{"compound": "the reaction Si2H6* → 2 SiH3* on Ru(10-15) precovered with 2.4 Me-amd per nm²", "system": "1.69 nm² cell, Me-amd: N,N'-dimethylacetamidinate", "method": "rev-vdW-DF2", "remark": "this method missed its lab check on clean surfaces' barriers; the barrier may be far too high, as the path may not begin at the reactant's lowest pose; any barrier to entering the layer is left out; only an estimate, as no saddle converged", "energy of the transition state relative to the gas-phase reactant [eV]": -3.45}
{"compound": "the reaction Mo((CH3)3CN)2(N(CH3)2)2* → Mo((CH3)3CN)2(N(CH3)2)* + N(CH3)2* on Mo(110) precovered with 14.3 Zn per nm²", "system": "1.75 nm² cell", "method": "RPBE//rev-vdW-DF2", "remark": "DFT didn't follow the whole path", "energy of the transition state relative to the gas-phase reactant [eV]": 2.10}
{"compound": "NH3* → NH2* + H* on Cp-precovered Ir(211) (1.6 Cp/nm²)", "system": "cell cross-section 1.82 nm^2", "method": "RPBE//rev-vdW-DF2", "remark": "any barrier to entering the layer is left out", "energy of the transition state relative to the gas-phase reactant [eV]": 0.37}